First-principles data

CH₃C(CH₃)CHC(CH₃)CH₃ on Ru(0001) was studied in RPBE//rev-vdW-DF2 (remark: the same calculation in rev-vdW-DF2 missed its lab check; some starts fell apart, so it may be short-lived), where its E_f (vs. CH₄(g), H₂(g)) equals 6.76 eV.
Within rev-vdW-DF2, atomic Al adsorbed on Rh(111) precovered with 9.9 AlCl per nm² (1.01 nm² cell) (remark: this method missed its lab check on clean surfaces; the layer rearranges into a higher form than its reference, and a lower one may exist) is found to have a ΔEf (reference: Al(s)) of -0.65 eV and a change in E_ads with respect to the pristine surface (positive = less strongly bound) of 0.46 eV.
F on O's site in amorphous InGaZnO4 of low density (4.75 g/cm³) (at an O site originally bonded to Ga at 1.84 Å, Ga at 2.02 Å, In at 2.25 Å, Zn at 2.35 Å, Fermi level at the conduction band minimum, against ½F2 and ½O2) was studied in DFT-r2SCAN (remark: a learned potential made the glass; not checked against measurements; one site in one model; in a larger cell the conduction band may take its electrons; includes a lasting rearrangement of the glass), where its E_f (q = -1) equals 0.48 eV.
CH₂OH on ethylbenzene-modified Mo(110) (1.7 ethylbenzene molecules nm⁻²) (1.75 nm² cell, PhEt: ethylbenzene) was studied in r2SCAN+rVV10//rev-vdW-DF2 (remark: the same calculation in rev-vdW-DF2 missed its lab check on clean surfaces; the search may have missed a lower arrangement of the layer), where its energy of formation from CH₄(g), H₂O(g) and H₂(g) equals 0.62 eV.